When Sb$_{3}$Se$_{4}$ (C2/m) is calculated with r²SCAN+rVV10, the permittivity at 633 nm (ε1) is 9.8 and the permittivity at 633 nm (ε2) is 29.